compound; symmetry; theory; result
monoclinic PaLa2Rb2S6; C2/m, #12; HSE06; calculated least direct gap 2.04 eV
rhombohedral PbLiAs; R-3m, #166; r2SCAN+rVV10; calculated band gap with spin-orbit coupling 0.10 eV
tetragonal U2SbN2; I4/mmm, #139; r²SCAN; "mean Bader basin volume (U) 18.7 Å³; mean Bader basin volume (Sb) 33.4 Å³; mean Bader basin volume (N) 11.7 Å³"
monoclinic Pd2BaF8; C2/m, #12; r²SCAN; "energy above hull 106 meV/atom; cohesive energy 3.75 eV/atom; density 4.81 g/cm³"